We ran r2SCAN on an O atom (bonded to 3 In, 1 Ga and 1 Zn; 3.43 Å from the defect) at an O vacancy holding one H (charge -1; as H on metal; the missing O was bonded to 4 In; nearest metals In at 2.1 Å, In at 2.1 Å, In at 2.5 Å, In at 2.6 Å and In at 2.8 Å) in In-Ga-Zn oxide (amorphous, 3:1:1 metal atomic ratio) (remark: not checked against measurements; a learned potential made the glass; it may ionize in a larger cell; metals trap two of the electrons, and in HSE06 such forms are almost never as stable as charge +1; without the cell's charged background, about 0.2 eV higher per unit of positive charge; with the core hole its sign may differ) and found that its initial-state O 1s binding-energy shift (relative to its element's mean in the defect-free film) is 0.01 eV and its initial-state O 1s binding-energy shift (relative to the same atom without the defect) is -0.08 eV.

When an O atom (bonded to 2 In and 3 Zn; to 2 In and 2 Zn without the defect; 3.81 Å from the defect) at an O vacancy with one H 2.1 Å away (charge -1; as H on metal; the missing O was bonded to 2 In and 2 Zn; the metals nearest to the vacant site are Zn at 1.7 Å, In at 2.0 Å, Zn at 2.3 Å, In at 2.6 Å and Zn at 2.6 Å) in amorphous In-Zn oxide (In:Zn = 1:3) is calculated with r2SCAN (remark: not checked against measurements; a learned potential made the glass; it may ionize in a larger cell; metals trap two of the electrons, and in HSE06 such forms are almost never as stable as charge +1; without the cell's charged background, about 0.2 eV higher per unit of positive charge; with the core hole its sign may differ), the initial-state O 1s binding-energy shift (relative to its element's mean in the defect-free film) is 0.50 eV and the initial-state O 1s binding-energy shift (relative to the same atom without the defect) is 0.10 eV.

When an O atom (of a hydroxyl; neighbours Zn at 2.05 Å (which has 4 O), Zn at 2.15 Å (4 O), In at 2.30 Å (5 O); H at 0.970 Å; 0.97 Å from the defect) at interstitial H (charge -1; as a hydroxyl; nearest metals Zn at 2.6 Å, Zn at 2.7 Å, Ga at 2.7 Å, In at 2.8 Å and Ga at 2.9 Å) in In-Ga-Zn oxide (amorphous, 1:3:2 metal atomic ratio) is calculated with r2SCAN (remark: not checked against measurements; a learned potential made the glass; metals trap two of the electrons, and in HSE06 such forms are almost never as stable as charge +1; without the cell's charged background, about 0.2 eV higher per unit of positive charge; with the core hole its sign may differ), the initial-state O 1s binding-energy shift (relative to its element's mean in the defect-free film) is 0.16 eV and the initial-state O 1s binding-energy shift (relative to the same atom without the defect) is 0.38 eV.

We ran r2SCAN on an O atom (bonded to 3 In; 2.91 Å from the defect) at an O vacancy with one H 3.1 Å away (charge -1; as H on metal; the missing O was bonded to 3 In; the metals nearest to the vacant site are In at 1.5 Å, In at 2.1 Å, In at 2.4 Å, Zn at 2.4 Å and In at 3.6 Å) in amorphous In-Zn oxide (In:Zn = 2:1) (remark: not checked against measurements; a learned potential made the glass; it may ionize in a larger cell; metals trap two of the electrons, and in HSE06 such forms are almost never as stable as charge +1; includes a lasting rearrangement of the glass; without the cell's charged background, about 0.2 eV higher per unit of positive charge; with the core hole its sign may differ) and found that its initial-state O 1s binding-energy shift (relative to its element's mean in the defect-free film) is -0.47 eV and its initial-state O 1s binding-energy shift (relative to the same atom without the defect) is -0.05 eV.

We ran r2SCAN on an O atom (bonded to 3 In; 2.86 Å from the defect) at interstitial H (charge -1; as H on metal; nearest metals In at 1.8 Å, In at 2.0 Å, In at 3.1 Å, In at 3.2 Å and In at 3.2 Å) in am-In₂O₃ (remark: not checked against measurements; a learned potential made the glass; usually not the lowest form at this charge; without the cell's charged background, about 0.2 eV higher per unit of positive charge; with the core hole its sign may differ) and found that its initial-state O 1s binding-energy shift (relative to its element's mean in the defect-free film) is -0.56 eV and its initial-state O 1s binding-energy shift (relative to the same atom without the defect) is -0.13 eV.

We ran r2SCAN on an O atom (bonded to 1 In and 3 Ga; 2.97 Å from the defect) at an O vacancy holding one H (charge -1; as H on metal; the missing O was bonded to 3 Ga; nearest metals Ga at 1.8 Å, Ga at 1.8 Å, Ga at 2.6 Å, Ga at 3.4 Å and Ga at 3.5 Å) in amorphous In-Ga oxide (In:Ga = 1:5) (remark: not checked against measurements; a learned potential made the glass; metals trap two of the electrons, and in HSE06 such forms are almost never as stable as charge +1; includes a lasting rearrangement of the glass; without the cell's charged background, about 0.2 eV higher per unit of positive charge; with the core hole its sign may differ) and found that its initial-state O 1s binding-energy shift (relative to its element's mean in the defect-free film) is 0.39 eV and its initial-state O 1s binding-energy shift (relative to the same atom without the defect) is -0.01 eV.

When an O atom (bonded to 2 In and 1 Zn; 3.70 Å from the defect) at interstitial H (charge -1; as H on metal; nearest metals Zn at 1.7 Å, In at 2.0 Å, Ga at 3.0 Å, In at 3.3 Å and Zn at 3.4 Å) in In-Ga-Zn oxide (amorphous, 3:2:1 metal atomic ratio) is calculated with r2SCAN (remark: not checked against measurements; a learned potential made the glass; usually not the lowest form at this charge; includes a lasting rearrangement of the glass; without the cell's charged background, about 0.2 eV higher per unit of positive charge; with the core hole its sign may differ), the initial-state O 1s binding-energy shift (relative to its element's mean in the defect-free film) is -0.62 eV and the initial-state O 1s binding-energy shift (relative to the same atom without the defect) is 0.08 eV.

When an O atom (bonded to 2 Ga and 2 Zn; 3.02 Å from the defect) at interstitial H (charge +1; as a hydroxyl; nearest metals Ga at 2.4 Å, Zn at 2.4 Å, Ga at 2.9 Å, Zn at 3.0 Å and In at 3.3 Å) in In-Ga-Zn oxide (amorphous, 2:1:2 metal atomic ratio) is calculated with r2SCAN (remark: not checked against measurements; a learned potential made the glass; without the cell's charged background, about 0.2 eV higher per unit of positive charge; with the core hole its sign may differ), the initial-state O 1s binding-energy shift (relative to its element's mean in the defect-free film) is 0.26 eV and the initial-state O 1s binding-energy shift (relative to the same atom without the defect) is 0.10 eV.

When an O atom (bonded to 1 In and 3 Zn; 3.17 Å from the defect) at an O vacancy holding one H (charge +1; as H on metal; the missing O was bonded to 2 In and 1 Zn; nearest metals Zn at 1.8 Å, In at 2.0 Å, In at 2.3 Å, In at 3.2 Å and Zn at 3.5 Å) in amorphous In-Zn oxide (In:Zn = 1:2) is calculated with r2SCAN (remark: not checked against measurements; a learned potential made the glass; without the cell's charged background, about 0.2 eV higher per unit of positive charge; with the core hole its sign may differ), the initial-state O 1s binding-energy shift (relative to its element's mean in the defect-free film) is -0.14 eV and the initial-state O 1s binding-energy shift (relative to the same atom without the defect) is -0.01 eV.

When an O atom (bonded to 3 Ga; 2.56 Å from the defect) at interstitial H (charge -1; as H on metal; nearest metals Ga at 1.5 Å, Ga at 2.7 Å, Ga at 2.8 Å, Ga at 3.2 Å and Zn at 3.4 Å) in non-crystalline Ga-Zn oxide of metal composition Ga:Zn = 5:1 is calculated with r2SCAN (remark: not checked against measurements; a learned potential made the glass; usually not the lowest form at this charge; without the cell's charged background, about 0.2 eV higher per unit of positive charge; with the core hole its sign may differ), the initial-state O 1s binding-energy shift (relative to its element's mean in the defect-free film) is 0.53 eV and the initial-state O 1s binding-energy shift (relative to the same atom without the defect) is -0.08 eV.

When an O atom (bonded to 2 In and 2 Ga; 3.42 Å from the defect) at an O vacancy (charge +2; the missing O was bonded to 3 In and 1 Ga; nearest metals In at 2.2 Å, Ga at 2.2 Å, In at 2.3 Å, In at 2.5 Å and In at 3.3 Å) in non-crystalline In-Ga oxide of metal composition In:Ga = 3:1 is calculated with r2SCAN (remark: not checked against measurements; a learned potential made the glass; the structure isn't a minimum in HSE06; without the cell's charged background, about 0.2 eV higher per unit of positive charge; with the core hole its sign may differ), the initial-state O 1s binding-energy shift (relative to its element's mean in the defect-free film) is -0.09 eV and the initial-state O 1s binding-energy shift (relative to the same atom without the defect) is 0.30 eV.

When an O atom (bonded to 2 In and 2 Zn; 3.08 Å from the defect) at an O vacancy holding one H (charge -1; as H on metal; the missing O was bonded to 2 In, 1 Ga and 1 Zn; nearest metals Ga at 1.8 Å, In at 2.1 Å, In at 2.2 Å, Zn at 2.2 Å and In at 3.5 Å) in amorphous In-Ga-Zn oxide (In:Ga:Zn = 5:1:3) is calculated with r2SCAN (remark: not checked against measurements; a learned potential made the glass; it may ionize in a larger cell; metals trap two of the electrons, and in HSE06 such forms are almost never as stable as charge +1; without the cell's charged background, about 0.2 eV higher per unit of positive charge; with the core hole its sign may differ), the initial-state O 1s binding-energy shift (relative to its element's mean in the defect-free film) is -0.31 eV and the initial-state O 1s binding-energy shift (relative to the same atom without the defect) is -0.12 eV.

We ran r2SCAN on an O atom (bonded to 1 In, 1 Ga and 1 Zn; 1.89 Å from the defect) at interstitial H (charge +1; as a hydroxyl; nearest metals Zn at 2.4 Å, Zn at 2.5 Å, Zn at 2.6 Å, Ga at 2.9 Å and Zn at 3.2 Å) in In-Ga-Zn oxide (amorphous, 2:1:3 metal atomic ratio) (remark: not checked against measurements; a learned potential made the glass; includes a lasting rearrangement of the glass; without the cell's charged background, about 0.2 eV higher per unit of positive charge; with the core hole its sign may differ) and found that its initial-state O 1s binding-energy shift (relative to its element's mean in the defect-free film) is 0.26 eV and its initial-state O 1s binding-energy shift (relative to the same atom without the defect) is 0.21 eV.

When an O atom (neighbours Ga at 1.86 Å (which has 4 O), Ga at 1.87 Å (5 O), Zn at 2.13 Å (4 O), In at 2.57 Å (7 O); 2.49 Å from the defect) at interstitial H (charge -1; as H on metal; nearest metals Zn at 1.7 Å, Ga at 1.9 Å, Zn at 2.4 Å, Ga at 2.5 Å and In at 3.4 Å) in In-Ga-Zn oxide (amorphous, 1:2:1 metal atomic ratio) is calculated with r2SCAN (remark: not checked against measurements; a learned potential made the glass; usually not the lowest form at this charge; without the cell's charged background, about 0.2 eV higher per unit of positive charge; with the core hole its sign may differ), the initial-state O 1s binding-energy shift (relative to its element's mean in the defect-free film) is -0.30 eV and the initial-state O 1s binding-energy shift (relative to the same atom without the defect) is -0.52 eV.

When an O atom (bonded to 1 In and 3 Zn; 3.20 Å from the defect) at an O vacancy holding two H (charge +2; as one H on metal and a hydroxyl; the missing O was bonded to 3 In and 1 Zn; nearest metals Zn at 1.8 Å, In at 2.2 Å, In at 2.3 Å, In at 2.8 Å and In at 3.0 Å) in non-crystalline In-Zn oxide of metal composition In:Zn = 1:1 is calculated with r2SCAN (remark: not checked against measurements; a learned potential made the glass; without the cell's charged background, about 0.2 eV higher per unit of positive charge; with the core hole its sign may differ), the initial-state O 1s binding-energy shift (relative to its element's mean in the defect-free film) is 0.85 eV and the initial-state O 1s binding-energy shift (relative to the same atom without the defect) is 0.11 eV.

We ran r2SCAN on an O atom (bonded to 3 Ga; 2.69 Å from the defect) at interstitial H (charge -1; as H on metal; nearest metals Ga at 1.5 Å, Ga at 2.5 Å, Ga at 2.8 Å, Ga at 3.2 Å and Ga at 3.4 Å) in amorphous Ga2O3 (remark: not checked against measurements; a learned potential made the glass; usually not the lowest form at this charge; without the cell's charged background, about 0.2 eV higher per unit of positive charge; with the core hole its sign may differ) and found that its initial-state O 1s binding-energy shift (relative to its element's mean in the defect-free film) is -0.10 eV and its initial-state O 1s binding-energy shift (relative to the same atom without the defect) is -0.23 eV.

We ran r2SCAN on an O atom (bonded to 1 In and 2 Ga; 3.10 Å from the defect) at an O vacancy (charge +2; the missing O was bonded to 3 Ga; nearest metals Ga at 1.8 Å, Ga at 2.1 Å, Ga at 2.8 Å, In at 3.1 Å and Ga at 3.5 Å) in non-crystalline In-Ga oxide of metal composition In:Ga = 1:2 (remark: not checked against measurements; a learned potential made the glass; without the cell's charged background, about 0.2 eV higher per unit of positive charge; with the core hole its sign may differ) and found that its initial-state O 1s binding-energy shift (relative to its element's mean in the defect-free film) is -0.38 eV and its initial-state O 1s binding-energy shift (relative to the same atom without the defect) is -0.16 eV.

We ran r2SCAN on an O atom (bonded to 3 Ga; 2.67 Å from the defect) at an O vacancy holding two H (charge +2; as one H on metal and a hydroxyl; the missing O was bonded to 2 Ga and 1 Zn; nearest metals Ga at 1.8 Å, Ga at 1.9 Å, Zn at 2.6 Å, Ga at 2.9 Å and Ga at 3.7 Å) in amorphous In-Ga-Zn oxide (In:Ga:Zn = 1:4:1) (remark: not checked against measurements; a learned potential made the glass; without the cell's charged background, about 0.2 eV higher per unit of positive charge; with the core hole its sign may differ) and found that its initial-state O 1s binding-energy shift (relative to its element's mean in the defect-free film) is 0.91 eV and its initial-state O 1s binding-energy shift (relative to the same atom without the defect) is 0.13 eV.

We ran r2SCAN on an O atom (bonded to 4 In; 3.09 Å from the defect) (the higher in shift of 2 such) at an O vacancy holding two H (charge +2; as one H on metal and a hydroxyl; the missing O was bonded to 2 In and 1 Ga; nearest metals Ga at 1.8 Å, In at 2.0 Å, In at 2.3 Å, In at 3.2 Å and In at 3.5 Å) in In-Ga-Zn oxide (amorphous, 10:1:1 metal atomic ratio) (remark: not checked against measurements; a learned potential made the glass; without the cell's charged background, about 0.2 eV higher per unit of positive charge; with the core hole its sign may differ) and found that its initial-state O 1s binding-energy shift (relative to its element's mean in the defect-free film) is 0.64 eV and its initial-state O 1s binding-energy shift (relative to the same atom without the defect) is 0.23 eV.

When an O atom (bonded to 5 In; 3.20 Å from the defect) at an O vacancy (charge +2; the missing O was bonded to 3 In and 2 Zn; nearest metals In at 2.3 Å, Zn at 2.5 Å, In at 2.5 Å, Zn at 2.5 Å and In at 2.6 Å) in amorphous In-Ga-Zn oxide (In:Ga:Zn = 4:1:1) is calculated with r2SCAN (remark: not checked against measurements; a learned potential made the glass; includes a lasting rearrangement of the glass; without the cell's charged background, about 0.2 eV higher per unit of positive charge; with the core hole its sign may differ), the initial-state O 1s binding-energy shift (relative to its element's mean in the defect-free film) is 0.25 eV and the initial-state O 1s binding-energy shift (relative to the same atom without the defect) is 0.14 eV.

We ran r2SCAN on an O atom (bonded to 1 Ga and 2 Zn; 3.08 Å from the defect) at an O vacancy holding one H (charge +1; as H on metal; the missing O was bonded to 1 Ga and 3 Zn; nearest metals Zn at 1.8 Å, Zn at 1.8 Å, Zn at 2.7 Å, Zn at 2.9 Å and Ga at 2.9 Å) in In-Ga-Zn oxide (amorphous, 1:3:6 metal atomic ratio) (remark: not checked against measurements; a learned potential made the glass; includes a lasting rearrangement of the glass; without the cell's charged background, about 0.2 eV higher per unit of positive charge; with the core hole its sign may differ) and found that its initial-state O 1s binding-energy shift (relative to its element's mean in the defect-free film) is 0.14 eV and its initial-state O 1s binding-energy shift (relative to the same atom without the defect) is -0.05 eV.

We ran r2SCAN on an O atom (bonded to 1 Ga and 2 Zn; 3.67 Å from the defect) at an O vacancy with one H 2.6 Å away (charge -1; as H on metal; the missing O was bonded to 2 In and 1 Zn; the metals nearest to the vacant site are In at 1.5 Å, In at 1.9 Å, Zn at 3.3 Å, Zn at 3.4 Å and Zn at 3.5 Å) in low-density amorphous InGaZnO₄ (5.53 g/cm³) (remark: not checked against measurements; a learned potential made the glass; the structure isn't a minimum in HSE06; metals trap two of the electrons, and in HSE06 such forms are almost never as stable as charge +1; without the cell's charged background, about 0.2 eV higher per unit of positive charge; with the core hole its sign may differ) and found that its initial-state O 1s binding-energy shift (relative to its element's mean in the defect-free film) is -0.26 eV and its initial-state O 1s binding-energy shift (relative to the same atom without the defect) is -0.24 eV.

We ran r2SCAN on an O atom (bonded to 2 Ga and 2 Zn; to 2 Ga and 1 Zn without the defect; 3.63 Å from the defect) at an O vacancy (charge 0; the missing O was bonded to 1 Ga and 3 Zn; nearest metals Ga at 1.6 Å, Zn at 1.7 Å, Zn at 2.6 Å, Zn at 2.8 Å and Ga at 3.2 Å) in non-crystalline Ga-Zn oxide of metal composition Ga:Zn = 1:5 (remark: not checked against measurements; a learned potential made the glass; with the core hole its sign may differ) and found that its initial-state O 1s binding-energy shift (relative to its element's mean in the defect-free film) is 0.81 eV and its initial-state O 1s binding-energy shift (relative to the same atom without the defect) is 0.18 eV.

When an O atom (bonded to 3 In; 3.47 Å from the defect) at an O vacancy (charge 0; the missing O was bonded to 2 In and 1 Ga; nearest metals In at 1.9 Å, In at 2.1 Å, Ga at 2.2 Å, In at 3.6 Å and In at 3.6 Å) in non-crystalline In-Ga oxide of metal composition In:Ga = 2:1 is calculated with r2SCAN (remark: not checked against measurements; a learned potential made the glass; it may ionize in a larger cell; with the core hole its sign may differ), the initial-state O 1s binding-energy shift (relative to its element's mean in the defect-free film) is -0.24 eV and the initial-state O 1s binding-energy shift (relative to the same atom without the defect) is 0.10 eV.